An O atom (bonded to 2 In and 1 Zn; 3.01 Å from the defect) at an O vacancy (charge 0; the missing O was bonded to 3 In; nearest metals In at 1.6 Å, In at 2.0 Å, In at 2.4 Å, Zn at 3.1 Å and In at 3.5 Å) in amorphous In-Zn mixed oxide with a molar In-to-Zn ratio of 2:1 was studied in r²SCAN (remark: not checked against measurements; a learned potential made the glass; with the core hole its sign may differ), where its O 1s XPS binding energy shift (initial-state approximation) referenced to the mean of all O sites in the defect-free film equals -0.26 eV and its O 1s binding energy shift in the initial-state approximation, relative to the same atom without the defect equals 0.34 eV. (111) cleavage through a layer of substitutional Si on Ir sites in cubic Ir in Fm-3m (3.91 Si per nm² or 1 per 4 primitive cells of the plane, neutral cell, cut between atomic planes 2.22 Å apart, with Si in the crystal before cleaving) was studied in r²SCAN, where its Si Bader charge equals 1.03 e, its closest Si-Ir contact equals 2.689 Å and its elongation along the sheet normal equals -0.02 Å. An O atom (bonded to 2 In and 2 Zn; 3.80 Å from the defect) at interstitial H (charge +1; as a hydroxyl; nearest metals Zn at 2.5 Å, In at 2.6 Å, Zn at 2.6 Å, Zn at 2.6 Å and In at 3.0 Å) in amorphous In-Zn mixed oxide with a molar In-to-Zn ratio of 1:2 was studied in r²SCAN (remark: such values missed their lab check; a learned potential made the glass; includes a lasting rearrangement of the glass), where its oxygen-17 quadrupolar coupling C_Q equals -2.18 MHz and its η<sub>Q</sub> equals 0.45. Within HSE06 ΔSCF on r2SCAN geometries, an O atom (neighbours Ga at 1.98 Å (which has 5 O), Ga at 1.99 Å (5 O), In at 2.08 Å (4 O)) in amorphous In-Ga oxide (In:Ga = 1:5) (defect-free, quenched sample 7) (remark: not checked against measurements; a learned potential made the glass) is found to have an O 1s core-level binding energy shift relative to the O average in the defect-free film of -0.86 eV. Within DD-PBE0, a-In-Ga-Zn-O (In:Ga:Zn = 5:1:3) containing an H_i defect (Fermi level at the conduction band minimum, against ½H2) (remark: a learned potential made the glass; the activation energy is too high, to judge by measurements) is found to have a standard deviation over samples of the lowest formation energy plus long-range migration barrier, charge +1 of 0.07 eV. The reaction Cu* + Cl* + dmpe(g) → Cu vacancy + CuCl(dmpe)(g) (dmpe = 1,2-bis(dimethylphosphino)ethane) at a top Cu atom (originally bonded to 3 Cl) on CuCl(110) (1.60 nm² cell) was studied in r2SCAN+rVV10 (remark: not checked against measurements; the whole slab distorted, so it may not be the real surface), where its energy change of the overall reaction per etched atom equals -0.04 eV. Within HSE06, a Si vacancy near the interface of SiO2 on the polar faces of 4H-SiC (model 3) (5.8 Å into the 4H-SiC from interface 1, the Si face, (0001), of 4H-SiC against SiO2, at a site bonded to 4 C) (remark: one site in one model; the defect moves or rebonds away from this site) is found to have a net spin moment of the cell at charge +2 of 0.00 μB and a nearest C–C spacing across the vacancy for q = +2 of 1.50 Å. An O atom (bonded to 3 Ga; 3.33 Å from the defect) at interstitial H (charge -1; as a hydroxyl; nearest metals Ga at 2.5 Å, Zn at 2.5 Å, In at 3.0 Å, In at 3.0 Å and Ga at 3.0 Å) in amorphous phase of In-Ga-Zn-O with 1:3:6 cation stoichiometry was studied in r²SCAN (remark: such values missed their lab check; a learned potential made the glass; it may ionize in a larger cell; metals trap two of the electrons, and in HSE06 such forms are almost never as stable as charge +1), where its oxygen-17 quadrupolar coupling C_Q equals 5.79 MHz and its η<sub>Q</sub> equals 0.27. A nitrogen-for-oxygen substitution in ZrHfO<sub>4</sub> in Pc (on the O site with 1 Hf + 2 Zr neighbours at a mean 2.11 Å, net spin 0 μB at charge +3 and 1 μB at charge +2, in a metastable form at charge +2) was studied in HSE06 (remark: it has rearranged away from the named sites; a lower electronic state was found; such values missed their lab check), where its Franck–Condon energy E<sub>FC</sub> in final charge state +3, from the ground-state geometry of initial charge state +2 equals 2.37 eV and its Franck–Condon energy E<sub>FC</sub> in final charge state +2, from the ground-state geometry of initial charge state +3 equals 3.52 eV. the wet-chemical oxidation of the Ge-Ge bond in a GeH<sub>2</sub>(GeH<sub>3</sub>)-GeH<sub>3</sub> cluster representing germanium by aqueous HO<sub>2</sub>⁻ (4 further explicit waters, etchant at 1 mol/L, one-step oxidation) was studied in PBE0-D3(BJ)/SMD//B3LYP-D4 (remark: this method missed its lab check; ωB97M-V's barriers for Ge and SiGe are far above those from measured etch rates), where its Gibbs free energy barrier at 25 °C (largest rise from the reactants or any preceding minimum) equals 111.9 kJ mol⁻¹ and its common logarithm of the transition-state theory (TST) rate per bond per second in 1 molar etchant at 25 °C equals -6.8. Within r²SCAN, an O vacancy plus F close to the interface between monoclinic-phase HfO<sub>2</sub>(001) and amorphous SiO<sub>2</sub> (0.7 Å into the monoclinic HfO2 from interface 1) (remark: one site in one model; shallow levels aren't counted; its rebonding leaves an atom further out short of a bond) is found to have a preferred charge state with E<sub>F</sub> at the top of the valence band of monoclinic HfO<sub>2</sub> of 1 e and an equilibrium charge state q for E<sub>F</sub> at the monoclinic HfO<sub>2</sub> CBM of -1 e. Within r2SCAN molecular dynamics, a struck Ga lattice atom in hexagonal GaN in P6<sub>3</sub>mc (wurtzite structure, bonded to 4 N, 192-atom cell at 0 K, kicked about 3° off [000-1], 69° from pointing at a bonded neighbour, on a line that passes 0.2 Å from the N atom 3.2 Å ahead, one trajectory after a recoil of 51.4 eV) (remark: an atom ends near the limit at which its site counts as vacant) is found to have a residual Ga vacancy count of 0.00 and a residual N vacancy count of 1. the reaction Al(N(CH3)2)2(iPr-amd)* → Al(N(CH3)2)2* + iPr-amd* on Al/Cu-terminated θ-CuAl2(101) (iPr-amd: N,N'-diisopropylacetamidinate) was studied in rev-vdW-DF2 (remark: the surface itself rearranges; DFT didn't follow the whole path), where its r(Al···N) of the scissile bond in the transition structure equals 2.79 Å, its imaginary frequency of the transition state (magnitude, rigid slab) equals 65 cm-1, its Q<sub>ads</sub>^TS (Bader, net) equals -0.84 e and its ΔE<sub>ZPE</sub>‡ for the forward reaction equals -0.04 eV. Within binary-encounter-Bethe (BEB) theory on G0W0 levels//ωB97X-D3(BJ), gaseous Al(O2CH)3 (name: tris(formato)aluminium) (remark: not checked against measurements) is found to have an electron energy at the ionization cross section maximum of 94 eV. Within r2SCAN+rVV10, an isolated N adatom on Ta(100) (remark: not checked against measurements) is found to have an adsorption energy relative to the free atom (negative = bound) of -8.358 eV. interstitial H in amorphous In-Ge oxide (In:Ge = 5:1) (155-atom sample no. 1) was studied in HISS + transition-state theory with r2SCAN prefactors (remark: a learned potential made the glass; the activation energy is too high, to judge by measurements on In-Ga-Zn oxides), where its log₁₀ D<sub>q</sub> (cm² s⁻¹), q = +1, at 100 °C equals -13.3, its log₁₀ D<sub>q</sub> (cm² s⁻¹), q = +1, at 200 °C equals -10.9, its log₁₀ D<sub>q</sub> (cm² s⁻¹), q = +1, at 300 °C equals -9.4 and its log₁₀ D<sub>q</sub> (cm² s⁻¹), q = +1, at 400 °C equals -8.3.